With HSE06 hybrid DFT, we obtain for a neutral missing Te atom (v_Te) (site 2 of 9) in a sheet of Bi3InSb2Te9 (30-atom cell) (remark: doubtful) an ionization energy of 4.7 eV.
Calculations on Sb2OSSe (space group C2/m, no. 12) with DFT-LDA yield a calculated Eg (direct) of 0.861 eV.
Calculations on a neutral C interstitial in Ta3W13 (space group Amm2) (32-atom cell) with r2SCAN meta-GGA yield a density of states within about 0.4 eV of the Fermi energy of 0.379 states/eV per atom.
Calculations on the (100) surface of Ba2MgAs2 (space group Cmc21) (4.5 Å film) with HSE12s (remark: doubtful: it includes the strain energy of another functional's geometry) yield a surface energy of 0.6 J m⁻².
With r2SCAN meta-GGA, we obtain for Cs2NH5 (space group Cm, no. 8) a mh* (harmonic average over directions) of 1.284 mₑ.
With r2SCAN meta-GGA, we obtain for hafnium vanadium molybdenum silicide (HfV2Mo3Si3) (space group Amm2, no. 38) a formation energy of -0.5 eV per atom.
With DFT-LDA, we obtain for the (010) facet of intermetallic Ag2CuAl2 (space group Imm2, no. 44) (7.5 Å film) a density of states within about 0.2 eV of the Fermi energy of 0.438 states/eV per atom.
Calculations on a neutral In antisite on the As site (In_As) (site 1 of 3) in In5AlAs3Sb3 (space group Pm, no. 6) (24-atom cell) with r²SCAN0 (remark: doubtful) yield a total magnetic moment per cell of 0.000 Bohr magnetons.